AgNiAuO4 (Imma) | r2SCAN+U | occupation n_2p per O atom: 5.0 | centroid of the occupied O 2p PDOS (EF = 0): -4.10 eV
NaAgPbBr4 (Imma) | r2SCAN+rVV10 | occupation n_4d per Ag atom: 9.9 | silver 4d band centre (filled states only, valence band top at zero): -1.93 eV | occupation n_6s per Pb atom: 2.0 | lead 6s band centre (filled states only, valence band top at zero): -6.61 eV | occupation n_6p per Pb atom: 1.4 | occupation n_4p per Br atom: 5.5
Sr2MgAg4Ge3 (P-4m2) | DFT (r2SCAN) | occupation n_4d per Ag atom: 9.8 | centroid of the occupied Ag 4d PDOS (EF = 0): -5.21 eV | occupation n_4s per Ge atom: 1.7 | centroid of the occupied Ge 4s PDOS (EF = 0): -8.40 eV | occupation n_4p per Ge atom: 3.6 | centroid of the occupied Ge 4p PDOS (EF = 0): -2.34 eV
MnPt3Ge (P-1) | DFT (r2SCAN) | occupation n_3d per Mn atom: 5.4 | centroid of the occupied Mn 3d PDOS (EF = 0): -3.28 eV | occupation n_5d per Pt atom: 9.1 | centroid of the occupied Pt 5d PDOS (EF = 0): -3.61 eV | occupation n_4s per Ge atom: 1.4 | centroid of the occupied Ge 4s PDOS (EF = 0): -10.00 eV
Ta4AuC2P (P-6m2) | DFT (r2SCAN) | occupation n_5d per Ta atom: 3.9 | centroid of the occupied Ta 5d PDOS (EF = 0): -3.86 eV | occupation n_5d per Au atom: 9.5 | centroid of the occupied Au 5d PDOS (EF = 0): -4.82 eV | occupation n_2p per C atom: 3.3 | centroid of the occupied C 2p PDOS (EF = 0): -5.18 eV
YIrIn (P-62m) | DFT (r2SCAN) | occupation n_4d per Y atom: 2.0 | centroid of the occupied Y 4d PDOS (EF = 0): -2.60 eV | occupation n_5d per Ir atom: 8.2 | centroid of the occupied Ir 5d PDOS (EF = 0): -2.33 eV | occupation n_5s per In atom: 1.1 | centroid of the occupied In 5s PDOS (EF = 0): -6.12 eV
CrUSe3 (Pnma) | DFT (r2SCAN) | occupation n_3d per Cr atom: 4.8 | centroid of the occupied Cr 3d PDOS (EF = 0): -2.55 eV | occupation n_6d per U atom: 2.2 | occupation n_5f per U atom: 3.0 | centroid of the occupied U 5f PDOS (EF = 0): -0.74 eV | occupation n_4p per Se atom: 4.5
Fr4HfSe4 (I-42m) | r2SCAN+rVV10 | occupation n_5d per Hf atom: 2.8 | occupation n_4p per Se atom: 5.0 | selenium 4p band centre (filled states only, valence band top at zero): -0.96 eV
Al2SiS (I-42d) | DFT (r2SCAN) | occupation n_3p per Al atom: 1.7 | occupation n_3p per Si atom: 3.3 | silicon 3p band centre (filled states only, valence band top at zero): -1.63 eV | occupation n_3p per S atom: 4.6 | sulfur 3p band centre (filled states only, valence band top at zero): -4.49 eV
Sr2Ti2O5 (Cmmm) | r2SCAN+U | occupation n_3d per Ti atom: 2.2 | centroid of the occupied Ti 3d PDOS (EF = 0): -4.59 eV | occupation n_2p per O atom: 5.1 | centroid of the occupied O 2p PDOS (EF = 0): -5.32 eV
GdNpRu2 (P4/mmm) | DFT (r2SCAN) | occupation n_5d per Gd atom: 2.1 | centroid of the occupied Gd 5d PDOS (EF = 0): -2.12 eV | occupation n_4f per Gd atom: 7.0 | centroid of the occupied Gd 4f PDOS (EF = 0): -4.82 eV | occupation n_6d per Np atom: 2.6 | centroid of the occupied Np 6d PDOS (EF = 0): -2.88 eV
Ra(XeF2)5(AsF6)2 (Fmmm) | DFT (r2SCAN) | occupation n_4s per As atom: 0.6 | arsenic 4s band centre (filled states only, valence band top at zero): -9.51 eV | occupation n_4p per As atom: 0.9 | arsenic 4p band centre (filled states only, valence band top at zero): -5.63 eV | occupation n_5p per Xe atom: 4.6 | xenon 5p band centre (filled states only, valence band top at zero): -2.35 eV
Pd5Pt6Sb (Immm) | DFT (r2SCAN) | occupation n_5p per Sb atom: 3.0 | centroid of the occupied Sb 5p PDOS (EF = 0): -5.54 eV
Y3Ga4Si2 (C2/m) | DFT (r2SCAN) | occupation n_4d per Y atom: 2.2 | centroid of the occupied Y 4d PDOS (EF = 0): -2.37 eV | occupation n_4s per Ga atom: 0.9 | centroid of the occupied Ga 4s PDOS (EF = 0): -7.99 eV | occupation n_4p per Ga atom: 2.4 | centroid of the occupied Ga 4p PDOS (EF = 0): -3.57 eV
VCrGeC (P-3m1) | DFT (r2SCAN) | occupation n_3d per V atom: 3.9 | centroid of the occupied V 3d PDOS (EF = 0): -2.69 eV | occupation n_3d per Cr atom: 5.0 | centroid of the occupied Cr 3d PDOS (EF = 0): -2.74 eV | occupation n_4s per Ge atom: 1.5 | centroid of the occupied Ge 4s PDOS (EF = 0): -8.98 eV
CeMnON (Pmc21) | DFT (r2SCAN) | occupation n_5d per Ce atom: 1.5 | cerium 5d band centre (filled states only, valence band top at zero): -4.16 eV | occupation n_4f per Ce atom: 1.2 | cerium 4f band centre (filled states only, valence band top at zero): -0.57 eV | occupation n_3d per Mn atom: 5.3 | manganese 3d band centre (filled states only, valence band top at zero): -3.22 eV
C8H36N4O16P4 (P-1) | r2SCAN+rVV10 | occupation n_2p per O atom: 5.0 | oxygen 2p band centre (filled states only, valence band top at zero): -2.55 eV | occupation n_2p per N atom: 3.8 | nitrogen 2p band centre (filled states only, valence band top at zero): -6.43 eV
KLiNpBr6 (P-31c) | r2SCAN+U | occupation n_3p per K atom: 6.0 | potassium 3p band centre (filled states only, valence band top at zero): -11.90 eV | occupation n_6d per Np atom: 2.2 | occupation n_5f per Np atom: 3.8 | neptunium 5f band centre (filled states only, valence band top at zero): -0.89 eV | occupation n_4p per Br atom: 5.4
TiNbMoIr (F-43m) | DFT (r2SCAN) | occupation n_5d per Ir atom: 7.8 | centroid of the occupied Ir 5d PDOS (EF = 0): -4.02 eV
V3Mn3Si2 (R32) | DFT (r2SCAN) | occupation n_3d per V atom: 4.0 | centroid of the occupied V 3d PDOS (EF = 0): -2.29 eV | occupation n_3d per Mn atom: 6.0 | centroid of the occupied Mn 3d PDOS (EF = 0): -2.44 eV | occupation n_3p per Si atom: 3.2 | centroid of the occupied Si 3p PDOS (EF = 0): -4.28 eV
C7H13NO8 (P21) | r2SCAN+rVV10 | occupation n_2p per C atom: 2.4 | carbon 2p band centre (filled states only, valence band top at zero): -5.38 eV | occupation n_1s per H atom: 0.6 | hydrogen 1s band centre (filled states only, valence band top at zero): -6.04 eV | occupation n_2p per O atom: 4.7 | oxygen 2p band centre (filled states only, valence band top at zero): -3.56 eV
K2Sb4O11 (C2/m) | DFT (r2SCAN) | occupation n_2p per O atom: 5.1 | oxygen 2p band centre (filled states only, valence band top at zero): -2.00 eV
antiperovskite Sc3InN (Pm-3m) | DFT (r2SCAN) | occupation n_2p per N atom: 4.2 | centroid of the occupied N 2p PDOS (EF = 0): -4.52 eV
LiVOsGe (F-43m) | DFT (r2SCAN) | occupation n_3d per V atom: 3.9 | vanadium 3d band centre (filled states only, valence band top at zero): -1.84 eV | occupation n_5d per Os atom: 7.2 | osmium 5d band centre (filled states only, valence band top at zero): -2.86 eV | occupation n_4s per Ge atom: 1.3 | germanium 4s band centre (filled states only, valence band top at zero): -9.72 eV